| Crystal | Space group | Case | experimental value | Functional | Remark | Result |
|---|---|---|---|---|---|---|
| InMo3 | Fm-3m | - | - | WC | - | theoretical energy gap 0.00 eV |
| ordered Ge0.5Si0.5O2 | Cm | Cm ordering, 25% unlike pairs | - | MACE-MPA-0 (machine-learned potential) | - | energy relative to the Cm ordering with 75% unlike pairs -0.557 meV per atom |
| CuNi | P-6m2 | - | - | DFT-PBEsol | - | mean carrier speed at the Fermi energy 3.474 10⁵ m/s; isotropically averaged Drude plasma energy 5.471 eV; ωp (basal plane) 5.860 eV; c-axis Drude plasma frequency 4.595 eV; directionally averaged resistivity–mean free path product 6.717 10⁻¹⁶ Ω m²; resistivity–mean free path product in the basal plane 5.684 10⁻¹⁶ Ω m² |
| SnCuO2 | - | free-standing 2D crystal | - | DFT-PBEsol | doubtful | electronic density of states near the Fermi level (within about 0.2 eV) 0.254 states/eV per atom |
| Cu2CdSnO4 | C2/m | - | - | DFT-PBEsol | - | formation energy per atom -1.08 eV per atom |
| ErGa3 | Pm-3m | - | - | DFT-r2SCAN | - | electronic density of states near the Fermi level (within about 0.2 eV) 1.992 states/eV per atom; mean carrier speed at the Fermi energy 1.709 10⁵ m/s; near-EF spin polarization -81.67 %; highest spin magnetic moment among all atomic sites 2.681 μB |
| NbMo3N4 | P-6m2 | P-6m2 ordering, 12% unlike pairs | - | DFT-r2SCAN | - | crystal density 8.887 g/cm^3; mean NN distance 2.184 Å; lattice parameter a 2.871 Å; unit-cell parameter c 22.86 Å |
| H | I4/mmm | +2.4% uniaxial strain along [001], other dimensions held | unstrained H2 (solid, P63/mmc): optical gap 11.1 eV (solid hydrogen, absorption edge, approximate) | rev-vdW-DF2 | - | theoretical min. direct gap 9.582 eV |
| WMoO6 | P4/mmm | at 4 GPa | - | AM05+U | - | cell volume per atom 13.5 Å3/atom |
| LaGa2 | P6/mmm | in the unit cell of LaCu2 | - | RPBE | - | electronic density of states near the Fermi level (within about 0.2 eV) 0.600 states/eV per atom; mean carrier speed at the Fermi energy 4.579 10⁵ m/s |
| antiperovskite Fe3GaC | - | FM ordering | - | rSCAN | doubtful: it includes the strain energy of another functional's geometry | formation energy per atom 0.11 eV per atom |
| brookite TiO2 | - | (010) in-plane biaxial strain of +1.6%, no out-of-plane cell relaxation | - | GFN1-xTB (tight binding) | - | strain energy per atom 4.670 meV per atom; average in-plane stress (tensile positive) 4.685 GPa |
| kesterite Cu2ZnSiSe4 | - | - | - | DFT-PBEsol | - | cell volume per atom 20.7 Å3/atom |
| B5Sb3As2 | Imm2 | - | - | DFT-r2SCAN | - | cell volume per atom 16.3 Å3/atom |
| ZnWO4 | F-43m | - | ZnWO4 (P2/c): formation enthalpy -293 kcal/mol (298 K) | revPBE | doubtful: it includes the strain energy of another functional's geometry | formation energy per atom -1.87 eV per atom |
| SnGe2Se3 | C2/m | - | - | DFT-PBE | - | lattice parameter a 21.28 Å; b lattice parameter 4.095 Å; unit-cell parameter c 7.136 Å; crystal density 5.671 g/cm^3; mean NN distance 2.833 Å; conventional-cell β 109.4 degrees |
| Na4IrO4 | I4/m | P = 10 GPa | - | DFT-PBE | - | cell volume per atom 11.8 Å3/atom |
| TiTaCo3Al3 | R-3m | - | - | DFT-r2SCAN | - | crystal density 7.601 g/cm^3; mean NN distance 2.634 Å; lattice parameter a 5.367 Å; unit-cell parameter c 12.78 Å; ⟨dNN⟩ (Ta site, 12-fold coordination) 2.659 Å |
| PtPdSi2 | Pmn21 | under +1.12% shear between [001] and [100] | - | RPBE | - | theoretical energy gap 0.00 eV |
| SrCaTiO4 | I4mm | -3% biaxial strain in the (001) plane, other dimensions held | - | RPBE | - | theoretical min. direct gap 2.259 eV |
| SnSiO4 | P21 | at 2.5 GPa | - | DFT-PBEsol | - | longest Si bond length in the first coordination shell 1.707 Å; relative volume variation -18.04 % |
| BaCd2S3 | Cmmm | - | - | DFT-PBEsol | - | formation energy per atom -0.91 eV per atom |
| BiSbSe3 | - | free-standing 2D crystal, in-plane strain: +1.2%, biaxial | - | DFT (LDA) | - | strain energy per atom 2.386 meV per atom; average in-plane stress (tensile positive) 1.070 N/m |
| Ir9Ni3C5 | P-62m | - | - | DFT-PBE | - | lattice parameter a 9.009 Å; unit-cell parameter c 2.802 Å |